First-principles data

hydroxylated m-HfO$_{2}$($\bar{1}$11) with terminal and bridging OH coverages of 2.3 and 2.3 nm⁻², surface Hf atom (bonded to 6 O, and to O of the adsorbate; 1.6 Å below the adsorbate-free surface's top heavy atom; one of 2 alike) beside the adsorbed product of the step O-Hf(OMe)3* + H2O → O-Hf(OH)(OMe)2* + MeOH (earlier: Hf(OMe)4 monomer binds at O-H and loses OMe as MeOH), surface coverage 0.76 nm⁻² / HSE06 ΔSCF on r2SCAN+rVV10 geometries (remark: its lab check passed, but had no case like this; its calibration, in a metal, may not carry over; the product may have lower forms; less sure for a transition metal in a compound) / core-level Hf 4f7/2 binding energy (from the vacuum level of the adsorbate-free surface, calibrated to one measured line) 21.49 eV